DFT results

## cubic BeCu3S4 (P-43m)
DFT (LDA) results
remark: doubtful: it includes the strain energy of another functional's geometry
ΔE_mix vs. F-43m BeS and F-43m CuS: 27.78 meV per atom